Computed values

When SrScIr4 (F-43m) is calculated with r²SCAN, the reflectance (λ = 450 nm) is 74 %, the reflectance (λ = 550 nm) is 72 %, the reflectance (λ = 633 nm) is 70 % and the reflectance (λ = 650 nm) is 70 %.
When AlGaPt (F-43m, no. 216) is calculated with r²SCAN, the reflectance (λ = 450 nm) is 49 %, the reflectance (λ = 550 nm) is 84 %, the reflectance (λ = 633 nm) is 88 % and the reflectance (λ = 650 nm) is 88 %.